Compound  Symmetry  Case  Theory  Remark  Result
gas-phase dissociation SiI(NMe2) → SiI + NMe2  -  -  r2SCAN-D4//ωB97X-D3(BJ)  not checked against measurements  bond dissociation energy at 0 K 3.66 eV
rearranged form of bare C54-TiSi2(001), after adsorbing 7.7 H per nm²  -  1.57 nm² cell  r2SCAN+rVV10  a rebuilt layer, which a real surface needn't reach; from a provisional projection  mean H-Ti ICOHP (added H bonded to 1 Si and 1 Ti) -1.46 eV; mean H-Ti bond order ICOBI (added H bonded to 1 Si and 1 Ti) 0.25; mean H-Si ICOHP (added H bonded to 1 Si and 1 Ti) -4.14 eV; mean H-Si bond order ICOBI (added H bonded to 1 Si and 1 Ti) 0.54
ring-C6 adsorbed on Rh(111)  -  ring-C6: a ring of bare carbon atoms  rev-vdW-DF2  -  adsorbate net charge from Bader charge analysis -0.94 e; ΔWF on adsorption, 1.01 nm² per adsorbate -0.01 eV; highest harmonic vibrational frequency of the adsorbate 1149 cm-1
electron-impact ion-pair formation from gas-phase NHBr giving NBr⁺ and H⁻  -  -  ωB97M-V//ωB97X-D3(BJ)  not checked against measurements  minimum energy thermochemically required for the reaction at 0 K 13.14 eV
bare Mo(110) surface  -  reaction GaCl3 → GaCl2* + Cl* at a full inhibitor layer of aniline (bound by aniline → C6H6N* + ½ H2; 2.6 per nm²), less one molecule per cell,, 1.54 nm² cell, gas at 10 Pa  transition-state theory on optB88-vdW//r2SCAN+rVV10  not checked against measurements; from a constrained structure, not a true saddle; other bonds change too; the top may be a constrained point on the way into the layer; with estimated vibrations  log10 of the site-normalised net rate (s⁻¹) at 150 °C, parallel reactions not considered -4.2; log10 of the site-normalised net rate (s⁻¹) at 250 °C, parallel reactions not considered -0.8; log10 of the site-normalised net rate (s⁻¹) at 350 °C, parallel reactions not considered 1.1
amorphous mixed oxide of indium, gallium and zinc in the atomic proportions 4:1:1  -  In atom (bonded to 6 O; 2.77 Å from the defect) at interstitial H (charge -1; as a hydroxyl; nearest metals Zn at 2.3 Å, In at 2.5 Å, In at 2.6 Å, In at 2.6 Å and In at 2.8 Å)  HSE06 on r2SCAN geometries  such values missed their lab check, which had only other elements; a learned potential made the glass; it may ionize in a larger cell; metals trap two of the electrons, and in HSE06 such forms are almost never as stable as charge +1  ¹¹⁵In NMR quadrupolar coupling parameter C_Q 236 MHz
complexation reaction [MoO(OH)₃(H₂O)] + HF → [MoOF(OH)₂(H₂O)₂] in water  -  -  ωB97M-V/SMD//B3LYP-D4 with 12 explicit outer waters  not checked against measurements, and ωB97M-V/SMD's mean absolute error on binding constants is 1.8 log units  log K_eq at 25 °C 5.7; standard free energy of reaction (ΔG°_r, 25 °C) -32.8 kJ/mol
intergranular diffusion of Ga in fcc Al along the (321)[-111] symmetric tilt CSL boundary (Σ7)  -  -  RPBE  the same calculation in r2SCAN missed its lab check; may depend on the cell's width  Ga interstitial/interstitialcy migration energy, [-111] direction 0.69 eV; Ga interstitial/interstitialcy migration energy, [1-45] direction 0.69 eV
amorphous Ta₂O₅ with 4.7 OH/nm²  -  reaction OH* + AcOH → OAc* + H2O (AcOH = acetic acid), 1.27 nm² cell  rev-vdW-DF2//r2SCAN+rVV10  r2SCAN+rVV10 missed its lab check on barriers; an approximate top, which may be no true saddle; one patch of a glass that a learned potential made; the slab has a lower form  energy barrier with respect to the adsorbed state 0.32 eV; energy of the transition state with respect to the separated reactants -1.10 eV
Ir  Fm-3m, no. 225  coherent (111) twin boundary, under 3% compressive strain along the plane's normal, counting the work against that constant stress  PBEsol on r2SCAN geometries  not checked against measurements  planar fault energy 179 mJ/m²
breaking of the Si-O bond in a cluster model of SiO₂, Si(OH)₃-OSiH₃, on reaction with H₃PO₄ in the aqueous phase  -  3 further explicit waters, etchant at 1 mol/L, associative path  LC-ωPBE-D3(BJ)/SMD//B3LYP-D4  this method missed its lab check; in ωB97M-V/SMD it lies below a neighboring minimum, so is no barrier from that side  Gibbs free energy of the second transition state (H transfer) relative to the separated reactants at 25 °C 64.6 kJ/mol; free energy at 25 °C of the third activated complex (cleavage of the Si-O bond) with the separated reactants taken as zero 70.4 kJ/mol
bixbyite In₂O₃  Ia-3, no. 206  substitutional Pd impurity at the In site (PdIn), in its lowest form at each charge  DD-r2SCAN  not checked against measurements  ε(+1/0) − E_v 2.65 eV; pressure coefficient of ε(+1/0) − E_V 19 meV/GPa; pressure coefficient of the (+1/0) transition level relative to the conduction band, as depth below the CBM 17 meV/GPa
a free-standing (010) film of 6 cation layers cut from polar orthorhombic (Pca21) Hf0.5Zr0.5O2  -  polar axis c, Hf and Zr in alternate planes, with 4 H2O taken up on each face per 27 Å² cell  r2SCAN+rVV10  this method missed its lab check  surface formation energy (mean of both faces, relative to the crystal and free H2O at 0 K) -0.98 J/m²; E_ads per H₂O on the clean slab (negative if exothermic) -1.317 eV
gaseous Mo(NtBu)2(NH2)⁺  -  cation of: amidobis(tert-butylimido)molybdenum  ωB97M-V//ωB97X-D3(BJ)  -  2S+1 (ground state) 1
D022 TaAl₃  -  r2SCAN structure  PBEsol + Boltzmann transport with a constant mean free path  the same calculation in r2SCAN missed its lab check; the mean Hall coefficient's sign depends on the scattering that is assumed  ordinary low-field Hall coefficient R_H for B ∥ a at 295 K (negative for electrons) -11.1 ×10⁻¹⁰ m³/C; R_H (ordinary, B → 0, B ∥ c, T = 295 K, negative if electron-like) 36.2 ×10⁻¹⁰ m³/C; low-field ordinary Hall constant at 295 K, averaged over field directions (positive if hole-like) 4.69 ×10⁻¹⁰ m³/C
bare Cu(111)  -  reaction [C8H17S]* + HfCl4 → Cl* + [C8H17S]HfCl3 at a full inhibitor layer of 1-octanethiol (bound by OctSH → C8H17S* + ½ H2; 6.1 per nm²), 1.48 nm² cell, gas at 10 Pa  transition-state theory on optB88-vdW//r2SCAN+rVV10  not checked against measurements; from a constrained structure, not a true saddle; the final products' energy is unknown; with estimated vibrations  log10 of the site-normalised net rate (s⁻¹) at 150 °C, parallel reactions not considered -42.6; log10 of the site-normalised net rate (s⁻¹) at 250 °C, parallel reactions not considered -34.5; log10 of the site-normalised net rate (s⁻¹) at 350 °C, parallel reactions not considered -28.9
Zn + I system (two neutral atoms in free space)  -  lowest electronic state found, relative to the separate atoms  scalar-relativistic LDA  not checked against measurements  pair interaction energy at an interatomic distance of 0.7 Å 746.1 eV; pair interaction energy at an interatomic distance of 0.8 Å 452.0 eV; pair interaction energy at an interatomic distance of 0.9 Å 273.8 eV; pair interaction energy at an interatomic distance of 1 Å 167.6 eV; pair interaction energy at an interatomic distance of 1.1 Å 104.7 eV; pair interaction energy at an interatomic distance of 1.2 Å 66.61 eV
amorphous SiOCN with 11% H (modelled as Si40O40N18C10H14)  -  reaction Si-O + H2O → Si-OH + H-O of one molecule with one Si-O bond, at one 1.66 Å bond picked as typical, with the attacked Si bonded to 2 O, 1 N and 1 C, and the leaving O to 2 Si at an angle of 120° to the bond  r2SCAN+rVV10  this method missed its lab check on reaction energies; the glass is a bond-switching model; the attacked bond doesn't fully break  ΔE_r with respect to the isolated gas molecule and the empty glass host (exothermic if < 0) 0.97 eV
gas-phase reaction SbH2(SMe) → SbH + MeSH  -  -  transition-state theory on PBE0-D3(BJ)  not checked against measurements; the products need a change of spin  log10 of the high-pressure-limit rate constant in s⁻¹ at 200 °C -3.0; log10 of the high-pressure-limit rate constant in s⁻¹ at 300 °C -0.1; log10 of the high-pressure-limit rate constant in s⁻¹ at 400 °C 1.9
(11-20)-plane 180° domain wall of wz-AlN  -  the armchair inversion boundary, at +2% biaxial strain across the polar axis  HSE06 on r2SCAN+rVV10 geometries  not checked against measurements  domain wall energy 260.4 mJ/m²; domain-wall sideways-motion barrier per unit area (entire wall advancing one step) 244.3 mJ/m²
hydrogen interstitial near the heterointerface of an amorphous HfO₂ film on amorphous In₃GaZn₂O₈  -  3.6 Å into the amorphous In3GaZn2O8 from interface 2, bonded to 1 O at charge +1, bonded to 1 Ga + 1 In at charge -1  TASK  one site in one model; one charge is only metastable; the glass itself may hold the carrier; its depth differs with its charge; the same calculation in HSE06 missed its lab check  E(+1/-1) − E_V, with E_V of amorphous In₃GaZn₂O₈ 2.53 eV
GaSb  F-43m, no. 216  non-dissociated screw dislocation, Burgers vector 1/2⟨110⟩, line along ⟨110⟩, lowest core structure found, dipole array with cores 21 Å apart  dielectric-dependent r2SCAN hybrid on r2SCAN geometries  the same calculation in HSE06 missed its lab check  highest occupied level relative to the bulk VBM (bulk band gap 0.7 eV) 0.10 eV; lowest unoccupied level relative to the bulk VBM (bulk band gap 0.7 eV) 0.57 eV
4H-SiC(0001) with 1 ML of H atop the surface Si atoms  -  band of the bend of SiH bonded to three C (8 modes per cell) at the reacting site after the step Si-H* + MoO2Cl2 → Si-MoO2Cl* + HCl, 1.0 nm² cell  rev-vdW-DF2  the product may have lower forms; less sure, as it couples to atoms that were held  intensity-weighted average harmonic wavenumber 764 cm-1
Ta  Im-3m, no. 229  suspended 1.33 nm diameter [110]-oriented nanowire, 36 atoms per repeat  r²SCAN  magnetic here, unlike the bulk, perhaps spuriously; functionals differ widely on its moments  N(E_F) 0.860 states/(eV atom)
silicon (100) surface in the 2×1 reconstruction with one hydrogen atom at each end of every dimer  -  etch step (*Si)2(*SiH)SnF + HF(g) + H2O(g) → (*Si)2SnF2 + *SiH2 + H2O(g) (HF breaking the Sn-Si dimer bond, with H2O as the proton's relay; Sn in place of the reacting Si atom), 1.18 nm² cell  r2SCAN+rVV10  -  change in zero-point energy from the adsorbed reactant to the transition state -0.13 eV; vibrational zero-point correction to the saddle-point energy relative to the infinitely separated reactants 0.04 eV; ΔE_ZPE (coadsorption of both molecules, before reaction) 0.17 eV; ZPE contribution to the overall reaction energy (reactants and products both separated) 0.01 eV
SiH4 adsorbed on chlorinated monoclinic HfO2(-111), with 2.3 terminal Cl and 6.9 bridging Cl per nm²  -  coverage 0.76 per nm², intact  r2SCAN+rVV10  -  slab deformation energy 0.00 eV; deformation energy of the adsorbate 0.00 eV; ΔE_int of the deformed adsorbate and slab -0.18 eV; E_ads,nl (nonlocal dispersion part of the adsorption energy) -0.13 eV; ΔZPE of adsorption 0.03 eV; highest harmonic wavenumber of the adsorbate 2248 cm-1
outward hopping of O atoms at the RhAl(110) surface with Al/Rh termination  -  the most weakly bound atom of an adsorbed layer of 5.3 O atoms/nm² (4 per cell), with the others left on the surface, from its most stable site up to 2.15 Å deep to that on the surface  r2SCAN+rVV10 + harmonic transition-state theory on rescaled rev-vdW-DF2 geometries and vibrations  not checked against measurements  log₁₀ k (T = 200 °C, k in s⁻¹) 10.8; log₁₀ k (T = 300 °C, k in s⁻¹) 11.2; log₁₀ k (T = 400 °C, k in s⁻¹) 11.5
Ta((CH3)3CN)N adsorbed on N-terminated ε-TaN(10-11)  -  -  RPBE//rev-vdW-DF2  the same calculation in rev-vdW-DF2 missed its lab check  energy of formation from Ta(s), CH₄(g), NH₃(g) and H₂(g) 2.45 eV
wurtzite CdSe  P6₃mc, no. 186  substitutional As impurity at the Se site (AsSe)  DD-RSH-CAM  spin-orbit coupling matters here, and is left out; a charge may not be stable; an unsure finite-size correction; this method missed its lab check  ε(+5/+3) − E_v 0.11 eV; E_c − ε(+5/+3) 1.99 eV
In  I4/mmm, no. 139  -  r2SCAN + Boltzmann transport  -  electrical resistivity due to phonon scattering at 673 K, current along a 22.6 μΩ-cm; ρ_ph along the c axis at 673 K 24.2 μΩ-cm; directionally averaged electron-phonon resistivity at 673 K 23.1 μΩ-cm
B + Lu system (two neutral atoms in free space)  -  lowest electronic state found, relative to the separate atoms  scalar-relativistic CCSD(T)  not checked against measurements; less sure, as one determinant describes the pair poorly  pair interaction energy at an interatomic distance of 2 Å -1.550 eV
low-density amorphous InGaZnO₄ (5.53 g/cm³)  -  O atom (bonded to 1 In, 1 Ga and 1 Zn at 1.91 to 2.06 Å), defect-free, quenched sample 1  HSE06 on r2SCAN geometries  such values missed their lab check; a learned potential made the glass  electric quadrupole coupling constant C_Q of the O-17 nucleus 3.42 MHz